Simulation summary

Calculations on the reaction H2O → OH* + H* (dissociative adsorption) on adsorbate-free Ir(111) (1.02 nm² supercell) with r²SCAN+rVV10 yield a Bader charge on the reacting Ir atom in the transition state of 0.24 e, a Bader charge on the reacting O atom in the transition state of -1.00 e and a Bader charge on the reacting H atom in the transition state of 0.22 e.

Calculations on the etch step CF4(g) → CF3 (on 1 Ir and 1 O) + F (on 1 Ir) (CF4 breaking its C-F bond) on clean (110) surface of IrO2 (1.20 nm² supercell) with r²SCAN+rVV10 (remark: a structure isn't fully relaxed) yield a Bader charge on the reacting Ir atom in the transition state of 1.88 e, a Bader charge on the reacting O atom in the transition state of -0.84 e, a Bader charge on the reacting C atom in the transition state of 2.38 e and a Bader charge on the reacting F atom in the transition state of -0.61 e.